DFT results

* SrPb2 (P-3m1): HSE06 theoretical electronic band gap 0.00 eV